Simulation summary

crystal	symmetry	system	functional	remark	result
V4GeS8	I-4m2	point defect v_S⁰ (4-fold site), supercell size: 26 atoms	PBE	-	density of states within about 0.4 eV of the Fermi level 0.494 states/eV per atom; spin polarisation near the Fermi level 6.05 %; net spin moment of the cell 3.858 μB; largest spin moment on one atom 1.122 μB
Ti2Te2P	R-3m	2D sheet, 3-layer	r²SCAN+D3(BJ)	-	density of states within about 0.2 eV of the Fermi level 0.397 states/eV per atom
NiClBr	R3m	2D sheet, 1 monolayer	PBE+D3(BJ)	doubtful	electron affinity 4.99 eV
NiPtCu4Fe2	Amm2	-	r²SCAN	-	mean distance from Cu to its 12 nearest neighbours 2.587 Å
α-CdSO4(100) slab	-	thickness t = 16.4 Å	PBE+D3(BJ)	doubtful: it includes the strain energy of another functional's geometry	surface energy 0.64 J/m²
GeBi2Te4	R3m	point defect V_Bi⁰ (site 1 of 2), supercell size: 28 atoms	rVV10	-	mean outward shift of the defect site's first shell of neighbours -0.051 Å; largest shift of a host atom 0.325 Å
CrTi7CN3	C2	-	GFN1-xTB (tight binding)	-	bulk modulus 209 GPa
Zn2Mg3O5(001) slab	Immm	thickness t = 15.1 Å	r²SCAN	-	electron affinity 4.12 eV
Al2CoCu	P4/mmm	(110) surface, 4.0 Å film	PBEsol	-	density of states within about 0.2 eV of the Fermi level 0.852 states/eV per atom
SnGeSe2	P21/m	sheet, 4 layers	GLLB-SC	-	theoretical smallest direct gap 1.441 eV
GeCrTe3	R-3	sheet, 1 layer	r²SCAN+D3(BJ)	-	magnetic moment 0.60 μB per atom
NiRuSi2(010) slab	Pmn21	thickness t = 5.5 Å	PBE	-	surface energy 2.64 J/m²